Simulation summary

Al-to-Ru transfer of CH3CH(CH2)CH3 on Al-terminated RuAl(100) (Al(CH3CH(CH2)CH3)3Cl* + RuCl3* → Al(CH3CH(CH2)CH3)2Cl* + Ru(CH3CH(CH2)CH3)Cl3*) by RPBE//rev-vdW-DF2 (remark: a bond is so stretched that an adsorbate may be little more than its pieces; the barrier may be far too high, as the path may not begin at the reactant's lowest pose; only an estimate, as no saddle converged) -> E_act vs. separately adsorbed reactants 1.38 eV
solid phase of Cr(C6H6)(CO)3, molecular solid, P21/m, 2 f.u. per primitive cell by rev-vdW-DF2 -> mass per unit volume 1.708 g/cm^3, lattice repeat distance along the unique axis 10.881 Å, lowest optical phonon frequency at q = 0 32 cm⁻¹
gas-phase ion-pair formation e⁻ + Sn(vinyl)2 → Sn(vinyl)⁺ + C2H3⁻ + e⁻ by B2GP-PLYP-D3(BJ)//ωB97X-D3(BJ) (remark: not checked against measurements) -> thermodynamic threshold energy at 0 K 8.91 eV
isolated neutral C–Mg atom pair, lowest state found, E(AB) − E(A) − E(B) by scalar-relativistic Hartree-Fock (remark: not checked against measurements) -> two-body interaction energy at 0.7 Å separation 78.24 eV, two-body interaction energy at 0.8 Å separation 51.37 eV, two-body interaction energy at 0.9 Å separation 35.55 eV, two-body interaction energy at 1 Å separation 25.33 eV, two-body interaction energy at 1.1 Å separation 18.12 eV, two-body interaction energy at 1.2 Å separation 12.82 eV
unfunctionalized Cu2O(111), ordered monolayer of the carboxylic acid C13H26O2 (R-COOH → RCOO* + H*, R = dodecyl, H* on a surface anion), coverage 4.84 molecules nm⁻², 3 per surface cell by rev-vdW-DF2 (remark: this kind of calculation missed its lab check; a non-stoichiometric surface may be more stable; not every molecule is bonded to the surface; protons moved, so the layer isn't quite the equation's product; includes a rearrangement of the surface) -> monolayer thickness d between the uppermost atoms of the uncoated substrate and of the molecules, neglecting H 14.8 Å
ordered Hf0.5Zr0.5O2 [Pc, No. 7], La_Hf center, polar orthorhombic phase, Hf and Zr in alternate (001) planes, charge +1, spin 1, about C1 symmetry, nucleus: O with 1 O at 2.08 Å, 1 Hf at 2.11 Å, 1 Zr at 2.12 Å and 1 La at 2.32 Å, 5.25 Å from the atom with the most spin by HSE06 hybrid DFT (remark: a lower, rearranged state exists; the defect's images may have set the spin's place) -> PAW-sphere p spin population of the atom 0.464 electrons
amorphous phase of In-Ga-Zn-O with 1:4:1 cation stoichiometry, Ga atom (with a share of the trapped electrons; neighbours O at 1.85, 1.85 and 1.97 Å; nearest metal Ga at 2.51 Å; 1.62 Å from the defect) at an O vacancy (charge 0; the missing O was bonded to 3 Ga; nearest metals Ga at 1.4 Å, Ga at 1.6 Å, Ga at 2.1 Å, Ga at 2.8 Å and Ga at 3.4 Å) by HSE06 ΔSCF on r2SCAN geometries (remark: not checked against measurements; a learned potential made the glass) -> Ga 2p XPS binding energy shift vs. the mean over Ga atoms in the defect-free film -0.99 eV
the gas-phase dissociation HfCp(NH2) → HfCp + NH2 by CCSD(T)//ωB97X-D3(BJ) (remark: not checked against measurements; spin-contaminated) -> BDE at 0 K 4.38 eV
c-silicon, substitutional vanadium dopant, q = -1, S = 2/2, without phonon–carrier scattering, n_def = 1×10²⁰ cm⁻³ by HSE06 (partly with r2SCAN force constants) + T-matrix and Boltzmann transport (remark: the same calculation in r2SCAN missed its lab check on dopants that give free carriers; leaves out scattering by the defect's spin or reorientation; from a small supercell, whose images affect the defect strongly) -> average inverse relaxation time for phonon-defect scattering at 1 THz 0.22 ns⁻¹, average inverse relaxation time for phonon-defect scattering at 1.5 THz 1.3 ns⁻¹, average inverse relaxation time for phonon-defect scattering at 2 THz 5.3 ns⁻¹, average inverse relaxation time for phonon-defect scattering at 3 THz 260 ns⁻¹, average inverse relaxation time for phonon-defect scattering at 4 THz 200 ns⁻¹, average inverse relaxation time for phonon-defect scattering at 6 THz 110 ns⁻¹
gaseous ZnMe2(PMe3)⁺, doublet, cation of: dimethyl(trimethylphosphine)zinc by ωB97X-D3(BJ) -> center-to-ligand d_min(Zn–C) 1.942 Å, maximum Zn–C distance (central atom to ligand) 2.374 Å, Zn–P interatomic distance 2.344 Å, C-Zn-C bond angle 100 degrees, narrowest C–Zn–P angle 100 degrees, maximum C–Zn–P valence angle 160 degrees
bare TiN(100), reaction ZnEt2 → C4H9Zn* + H* (by C-H scission, with the H going to the surface's N; ZnEt2 = diethylzinc), 1.16 nm² cell by RPBE//r2SCAN+rVV10 (remark: r2SCAN+rVV10 missed its lab check on barriers) -> activation barrier relative to the adsorbed state 1.56 eV, apparent activation energy relative to the separated reactants 1.90 eV
Cu(111) surface reaction iPr-MeAMD(ad) + NH3(ad) → H(iPr-MeAMD)(ad) + NH2(ad), HiPr-amd: N,N'-diisopropylacetamidine, iPr-amd: N,N'-diisopropylacetamidinate by r2SCAN+rVV10//rev-vdW-DF2 (remark: the same calculation in rev-vdW-DF2 missed its lab check) -> E_act vs. separately adsorbed reactants 0.87 eV
NH2/NH-terminated β-Si3N4(10-10) (4.5 NH2/nm², 4.5 NH/nm²), etch step (*N)3Si(NH2) + HF(g) + HF(g) → (*N)2SiF(NH2) + *NH + HF(g) (HF breaking the Si-N back bond, with a second HF as the proton's relay), in-plane cell area of 1.32 nm² by transition-state theory on HSE06-D3(BJ)//r2SCAN+rVV10 with a ωB97M-V cluster correction (remark: r2SCAN+rVV10 missed its lab check on barriers; a higher saddle may lie on the way; a lower adsorbed state, with the proton already passed, may exist; a lower path may exist; a proton is already shared or passed in the adsorbed state; the saddle covers only a later part of the step) -> log10 of the rate constant in s⁻¹ for reaction from the adsorbed state at 25 °C -21.0, log10 of the rate constant in s⁻¹ for reaction from the adsorbed state at 250 °C -6.3, log10 of the rate constant in s⁻¹ for reaction from the adsorbed state at 600 °C 1.6
pristine (0001) face of the α polymorph of Al2O3, ordered monolayer of the phosphonic acid C6H6F9O3P (R-PO(OH)2 → RPO3H* + H*, R = 1H,1H,2H,2H-perfluorohexyl, H* on a surface anion), coverage 2.56 molecules nm⁻², 1 per surface cell by rev-vdW-DF2 (remark: this kind of calculation missed its lab check; such tilts were far too large; protons moved, so the layer isn't quite the equation's product; includes a rearrangement of the surface) -> inclination of the molecular tails to the surface normal 62 degrees
In0.5Al0.5As coherently grown on (001)-oriented In0.5Ga0.5As, mean line of the regular Ga atoms inside the In0.5Ga0.5As in a stack by PBEsol on HSE06 geometries (remark: one small model of the interface; the alloy is an ordered stand-in) -> site-to-site standard deviation of the initial-state Ga 2p binding energy shift 0.00 eV
zinc-blende AlP [F-43m], Zn on Al's site, charge -1, no free-carrier scattering by r2SCAN + T-matrix and Boltzmann transport (remark: this method missed its lab check on dopants that give free carriers; the defect's scattering is probably a little low) -> critical defect concentration for a 10% drop in κL at room temperature 7.6e+18 per cm³, critical defect concentration for a 50% drop in κL at room temperature 1.2e+20 per cm³
amorphous SiO2 functionalized with Si-CH3 at 4.1 groups per nm², etch step (*O)2Si(CH3)2 + HF(g) + H2O(g) → (*O)SiF(CH3)2 + *OH + H2O(g) (HF breaking the Si-O back bond, with H2O as the proton's relay), central Si with r(Si–O) = 1.64, 1.65 Å and r(Si–C) = 1.84, 1.85 Å before reaction, scissile bond 1.65 Å, A_cell = 1.45 nm² by HSE06-D3(BJ)//r2SCAN+rVV10 (remark: r2SCAN+rVV10 missed its lab check on barriers; may include the release of crowding strain; one patch of a glass that a learned potential made; one site of one small amorphous model) -> ETS (relative to separated reactants) 0.36 eV, energy barrier for the back reaction from the adsorbed product complex 1.16 eV
low-density non-crystalline InGaZnO4 (mass density 4.75 g/cm³), O atom (bonded to 1 In and 2 Ga; 2.50 Å from the defect) at an O vacancy holding one H (charge -1; as H on metal; the missing O was bonded to 1 In, 2 Ga and 1 Zn; nearest metals Ga at 1.9 Å, Ga at 2.2 Å, In at 2.3 Å, Ga at 2.9 Å and Zn at 3.0 Å) by r2SCAN meta-GGA (remark: not checked against measurements; a learned potential made the glass; metals trap two of the electrons, and in HSE06 such forms are almost never as stable as charge +1; without the cell's charged background, about 0.2 eV higher per unit of positive charge; with the core hole its sign may differ) -> initial-state ΔBE(O 1s) vs. the O mean in the defect-free film 0.27 eV, change in the atom's initial-state O 1s binding energy on introducing the defect 0.39 eV
MoO2Cl2···HCHO reactant complex on the gas-phase addition pathway to Mo(HCOO)(OH)Cl2, singlet state by PW6B95-D3(BJ)//ωB97X-D3(BJ) (remark: not checked against measurements) -> ΔH(298 K) relative to separated reactants -30.0 kJ mol⁻¹
reaction MoF2Cl2(g) + e⁻ → MoF2Cl⁺(g) + Cl(g) + 2e⁻ by ωB97M-V//ωB97X-D3(BJ) (remark: not checked against measurements) -> thermodynamic threshold energy at 0 K 12.55 eV
reaction Rh(C2H4)2(Cp)* → Rh(cyclo[CCHCHCHCH])(C2H4)2* + H* on Rh(111) precovered with 12.7 H per nm², A = 1.57 nm² by r2SCAN+rVV10//rev-vdW-DF2 (remark: the same calculation in rev-vdW-DF2 missed its lab check on clean surfaces' barriers; any barrier to entering the layer is left out; the slab's lower magnetic state isn't used) -> ETS relative to the gas-phase reactant -0.95 eV
Ir(111)-(2×2)-O (θ = 1/4, fcc sites), surface O atom (bonded to Ir, and to C of the adsorbate; 0.8 Å above the adsorbate-free surface's top heavy atom) beside intact adsorbed aniline, surface coverage 0.98 nm⁻² by r2SCAN+rVV10 (remark: a bond of the surface opens) -> O–Ir bond length 2.02 Å, O–C(ads) bond length 1.39 Å
gas-phase reaction BiH2(SH) → BiH2 + SH by PBE0-D3(BJ) -> d(Bi-S) to the leaving ligand in the reactant 2.521 Å, total Mayer-Wiberg bond order to the leaving ligand 0.95, relaxed bond stiffness (inverse compliance) of the bond being cleaved 167 N/m, QTAIM charge of the leaving ligand in the reactant -0.39 e, vertical electronic dissociation energy (unrelaxed fragments) 247 kJ mol⁻¹
aqueous cleavage of the Ga-N bond of [Ga(OH)3-NH2]⁻ (a cluster model of GaN in an alkali) by F⁻, 3 additional explicit water molecules, 1 M etchant, pathway in which the metal first binds the incoming group by LC-ωPBE-D3(BJ)/SMD//B3LYP-D4 (remark: this method missed its lab check; the change with temperature is unreliable; continuum solvation is poor at so high a charge; the metal has fewer neighbors than in many solids, so may react far more easily than its film; the metal may hold too few waters; ωB97M-V's barriers on metals are below measured ones) -> log10 of the per-bond transition state theory rate in s⁻¹ at 80 °C in 1 M etchant 3.6
gaseous SF3, name: sulfur trifluoride by B2GP-PLYP-D3(BJ)//ωB97X-D3(BJ) (remark: not checked against measurements) -> vertical ionization potential 11.22 eV, vertical EA 2.09 eV, VDE (anion) 3.40 eV
monoclinic gallium oxide, As_O center, energetically preferred configuration in each charge state by HSE06 hybrid DFT (remark: not checked against measurements) -> P_min (q = -1, EF at VBM), lowest principal value of the elastic dipole tensor Pij (P > 0 for expansion) 17.0 eV, middle of the three eigenvalues of the elastic dipole P, charge state q = -1, Fermi level pinned at the VBM, P > 0 for expansion 18.7 eV, highest elastic dipole principal value for the defect with charge -1, Fermi level at the top of the valence band (expansion positive) 30.4 eV
gas-phase reaction Bi(OMe)3 + NH3 → Bi(NH2)(OMe)2 + MeOH by PBE0-D3(BJ) (remark: not checked against measurements; the saddle lies below the separated products; the barrier from the reactants' complex may be much higher) -> single-step enthalpy barrier at 298 K from separated reactants 24.0 kJ mol⁻¹, Eyring activation entropy of one step at 298 K and 1 bar, with separated reactants as reference -143 J/(mol K)
Si–H bond oxidation by peracetic acid (PAA) in water for the Si(GeH3)(SiH3)(OH)-H cluster model of SiGe, microsolvated by 3 additional H2O, c(etchant) = 1 mol/L, oxidation in multiple steps by r2SCAN-D4/SMD//B3LYP-D4 (remark: this method missed its lab check) -> ΔG of the reactant complex vs. separated reactants (25 °C) 16.7 kJ mol⁻¹, ΔG for forming the first intermediate, an adduct, from the separate reactants at 25 °C 61.7 kJ mol⁻¹, free energy of intermediate 2 (an adduct) with respect to the isolated reactants at 25 °C 34.6 kJ mol⁻¹, Gibbs energy of the third transition state relative to the separated reactants (H-O forms, Si-H breaks, O-O breaks and 3 H transfers, 25 °C) 55.3 kJ/mol, free energy of the product complex with respect to the isolated reactants at 25 °C -421.1 kJ mol⁻¹
aqueous Si(OH)3-OSiH3 + HF2⁻ reaction (Si–O cleavage, SiO2 cluster model), with 2 extra explicit water molecules and 1 M etchant, via an associative route other than the lowest route identified by ωB97M-V/C-PCM//B3LYP-D4 (remark: this method missed its lab check) -> effective activation Gibbs energy at 25 °C (maximum rise above the lowest preceding minimum, reactants included) 42.7 kJ mol⁻¹
aqueous-phase H3O⁺-mediated hydrolysis of the Si–N linkage in hydrogen-rich nitride or polysilazane modeled as the SiH(NH2)2-NHSiH3 cluster, plus 3 explicit H2O, etchant conc. 1 M, proceeding associatively by LC-ωPBE-D3(BJ)/SMD//B3LYP-D4 (remark: this method missed its lab check; the change with temperature is unreliable; probably overstates the barrier, as another protonated group would leave first; another path, with a much lower barrier, may be taken instead; ωB97M-V's Si-N barriers are far below those from measured etch rates) -> log10 of the per-bond transition state theory rate in s⁻¹ at 80 °C in 1 M etchant 4.6, log10 of the per-bond transition state theory rate in s⁻¹ at 160 °C in 1 M etchant 5.8
gas-phase dissociative ionization e⁻ + ZnMe(OSiMe3) → Zn(OSiMe3) + CH3⁺ + 2 e⁻ by B2GP-PLYP-D3(BJ)//ωB97X-D3(BJ) (remark: not checked against measurements) -> thermodynamic threshold energy at 0 K 12.97 eV
indium gallium oxide (amorphous, 1 In per 1 Ga), O atom (bonded to 1 In and 2 Ga; 2.07 Å from the defect) at interstitial H (charge -1; as a hydroxyl; nearest metals In at 2.6 Å, In at 2.7 Å, Ga at 2.8 Å, In at 2.8 Å and In at 3.0 Å) by HSE06 on r2SCAN geometries (remark: such values missed their lab check; a learned potential made the glass; the structure isn't a minimum in HSE06; metals trap two of the electrons, and in HSE06 such forms are almost never as stable as charge +1; includes a lasting rearrangement of the glass) -> oxygen-17 quadrupolar coupling C_Q 5.18 MHz